{"compound": "Ti2TaNi2Al5", "space_group": "P4/mbm, tetragonal", "system": "neutral vacancy on the Al sublattice (V_Al) (next to 4 Al, 4 Ni and 4 Ti), 40-atom cell, from the pure elements", "method": "r2SCAN+rVV10", "ΔE_f [eV]": 1.6}
{"compound": "ZrMoSeTe3", "space_group": "P3m1, trigonal", "system": "neutral vacancy on the Te sublattice (V_Te) (site 3 of 3), 24-atom cell, from the pure elements", "method": "r2SCAN+rVV10", "ΔE_f [eV]": 1.6}
{"compound": "Ac3O4I", "space_group": "P4/mmm, tetragonal", "system": "neutral O interstitial (O_i), 32-atom cell, from the pure elements", "method": "PBEsol", "ΔE_f [eV]": 0.1}
{"compound": "SnSi3", "space_group": "Cm, monoclinic", "system": "neutral vacancy on the Sn sublattice (V_Sn), 40-atom cell, Sn-rich", "method": "PET-OMat-S (machine-learned potential)", "ΔE_f [eV]": 2.0}
{"compound": "InGa5Al2N8", "space_group": "P-4m2, tetragonal", "system": "neutral vacancy on the N sublattice (V_N) (next to 1 Al, 2 Ga and 1 In), 32-atom cell, from the pure elements", "method": "LDA", "remark": "doubtful: it includes the strain energy of another functional's geometry", "ΔE_f [eV]": 4.0}
{"compound": "CaRu2C2", "space_group": "I4/mmm, tetragonal", "system": "neutral vacancy on the Ca sublattice (V_Ca), 25-atom cell, from the pure elements", "method": "HSE06", "remark": "doubtful: it includes the strain energy of another functional's geometry", "ΔE_f [eV]": 2.8}
{"compound": "Sr3CaSn4O12", "space_group": "Pm, monoclinic", "system": "neutral vacancy on the O sublattice (V_O) (site 2 of 8), 40-atom cell, from the pure elements", "method": "PBEsol+D3(BJ)", "remark": "doubtful: it includes the strain energy of another functional's geometry", "ΔE_f [eV]": 4.5}
{"compound": "MgCdSe2", "space_group": "Pmc2_1, orthorhombic", "system": "neutral vacancy on the Se sublattice (V_Se) (site 1 of 2), 32-atom cell, from the pure elements", "method": "HSE06", "remark": "doubtful: it includes the strain energy of another functional's geometry", "ΔE_f [eV]": 3.4}
{"compound": "Co4Ni3Ag", "space_group": "P2/m, monoclinic", "system": "neutral Ag-on-Co antisite defect (Ag_Co) (next to 4 Ag, 6 Co and 2 Ni), 32-atom cell, from the pure elements", "method": "optPBE-vdW", "remark": "doubtful: it includes the strain energy of another functional's geometry", "ΔE_f [eV]": 1.0}
{"compound": "InGa3Al2As6", "space_group": "Pm", "system": "neutral Al vacancy (site 1 of 2), 48-atom cell, from the pure elements", "method": "r2SCAN", "ΔE_f [eV]": 4.3}
{"compound": "YRhAu2", "space_group": "P4/mmm, tetragonal", "system": "neutral interstitial Ar atom (Ar_i), 32-atom cell, from the pure elements", "method": "HSE06", "remark": "doubtful: it includes the strain energy of another functional's geometry", "ΔE_f [eV]": 7.4}
{"compound": "BaRh2Zn2", "space_group": "I4/mmm, tetragonal", "system": "neutral vacancy on the Rh sublattice (V_Rh), 25-atom cell, from the pure elements", "method": "optPBE-vdW", "remark": "doubtful: it includes the strain energy of another functional's geometry", "ΔE_f [eV]": 0.2}